Formula; Case; Functional; Remark; Result
low quartz (silica); Li-vacancy pair (Li_i–V_Si), charge -2, spin 1/2, about C1 symmetry, nucleus: O with 1 Si at 1.59 Å and 1 Li at 1.86 Å, 2.32 Å from the atom with the most spin; r2SCAN on HSE06 geometries; "HSE06, which gave the structure, may spread the hole too far; in a test radical the isotropic part was over 25% off the all-electron value"; "¹⁷O A_iso -104 MHz; ¹⁷O anisotropic HFCC A_aniso (A∥ = A_iso + 2A_aniso) -55.7 MHz"
ferroelectric orthorhombic hafnium oxide; substitutional C impurity at the O site (CO), charge +1, spin 1/2, on the O site with 4 Hf at a mean 2.18 Å, about C1 symmetry, nucleus: O with 4 Hf at 2.14 to 2.22 Å, 2.78 Å from the atom with the most spin; PBEsol on HSE06 geometries; the electron may be partly the host's own; "¹⁷O A_iso -6.90 MHz; ¹⁷O anisotropic HFCC A_aniso (A∥ = A_iso + 2A_aniso) -2.97 MHz; eQV_zz/h at the ¹⁷O nucleus -1.19 MHz; spin density integrated over the atom's Voronoi cell 0.020 electrons"